Simulation summary

HSE06 on r2SCAN geometries run on amorphous InGaZnO4 (cooled at 270 K/ps), H atom (neighbours Ga at 1.67 Å (which has 4 O), Ga at 1.81 Å (4 O); nearest O at 2.28 and 2.35 Å) at interstitial H (charge -1; as H on metal; nearest metals Ga at 1.7 Å, Ga at 1.8 Å, Ga at 2.5 Å, In at 2.8 Å and Ga at 3.2 Å) (remark: such values missed their lab check, which had only other elements; a learned potential made the glass; usually not the lowest form at this charge; includes a lasting rearrangement of the glass) finished: quadrupolar coupling C_Q(²H) = 0.055 MHz, asymmetry η_Q of the quadrupole coupling tensor = 0.67